Zr₂Hf₅N₇ (Immm)
functional: PET-OMat-S (machine-learned potential)
bulk modulus: 249 GPa

Sn₄Ni₃Co₃Te₃S (Cm)
functional: SevenNet-l3i5 (machine-learned potential)
bulk modulus: 53 GPa

BaSrSn2O4 (P21)
functional: SevenNet-l3i5+D3(BJ) (machine-learned potential)
bulk modulus: 44 GPa

ordered Ta₀.₅Nb₀.₅Te₄ (P422)
functional: PET-MAD-S 1.6 (machine-learned potential)
bulk modulus: 29 GPa

AlGaO₃ (R3̄c)
functional: DFT (PBEsol)
bulk modulus: 199 GPa

rock-salt PbSe (Fm3̄m)
functional: DFT-LDA
bulk modulus: 60 GPa
experiment: bulk modulus 54 GPa (cubic, from elastic constants)

Ru₃Al₂Sc (P3̄m1)
functional: DFT (PBE)
bulk modulus: 179 GPa

cubic CsCdCl3 (Pm-3m)
functional: DFT (PBE)
bulk modulus: 30 GPa

ordered W₀.₅Mo₀.₅N (Pmm2)
functional: PET-OMAD-S (machine-learned potential)
bulk modulus: 342 GPa

CuY₂NaS₄ (Cmcm)
functional: DFT (PBEsol)
bulk modulus: 57 GPa

rhombohedral AlBiO₃ (R3c)
functional: DFT (PBEsol)
bulk modulus: 140 GPa

Pb₂SnSr (P4/mmm)
functional: WC
bulk modulus: 41 GPa

GaPO₄ (C222₁)
functional: DFT (PBEsol)
bulk modulus: 17 GPa

AlSc₃Y₂N₆ (Pmmm)
functional: DFT (PBE)
bulk modulus: 182 GPa

Al6GaBP8 (F-43m)
functional: GFN1-xTB (tight binding)
bulk modulus: 77 GPa

Sn₃TiO₈ (C222)
functional: DFT (PBE)
bulk modulus: 151 GPa

SnGeBi₄Te₈ (Cm)
functional: PET-OMAD-S+D3(BJ) (machine-learned potential)
bulk modulus: 44 GPa

SnSi₅C₆ (P3m1)
functional: PET-MAD-S 1.6 (machine-learned potential)
bulk modulus: 196 GPa

Sn2GeSiN4 (Pma2)
functional: SevenNet-0 (machine-learned potential)
bulk modulus: 89 GPa

Fe2CoNi (Pmma)
functional: MACE-MPA-0 (machine-learned potential)
bulk modulus: 149 GPa

Ga3Sc2AlN6 (P31m)
functional: MACE-MPA-0 (machine-learned potential)
bulk modulus: 144 GPa

Sn2GeSeTe2 (P3m1)
functional: DFT (PBEsol)
bulk modulus: 44 GPa

TaNbN2 (P-6m2)
functional: DFT (PBEsol)
bulk modulus: 354 GPa

ordered Mg₀.₅Zn₀.₅Se (P3m1)
functional: PET-OMAD-S (machine-learned potential)
bulk modulus: 53 GPa

AlInO₃ (R3c)
functional: DFT (PBEsol)
bulk modulus: 181 GPa

Cu₂NiCo₂ (P3m1)
functional: PET-OMat-S (machine-learned potential)
bulk modulus: 168 GPa

Hf₃SeS₅ (P31m)
functional: PET-OMAD-S+D3(BJ) (machine-learned potential)
bulk modulus: 47 GPa

delta-TiN
functional: DFT-LDA
bulk modulus: 325 GPa
experiment: bulk modulus 318 GPa (rock-salt)

ordered Si₀.₁₂₅Ge₀.₈₇₅ (P4̄3m)
functional: r2SCAN meta-GGA
bulk modulus: 75 GPa

Nb₃TiC₂N₂ (P6̄m2)
functional: DFT (PBE)
bulk modulus: 290 GPa

ZnMgK₂F₆ (Fm3̄m)
functional: r2SCAN+D3(BJ)
bulk modulus: 84 GPa

Rb2H4ZnCdO2I6 (P1)
functional: MACE-MPA-0 (machine-learned potential)
bulk modulus: 6 GPa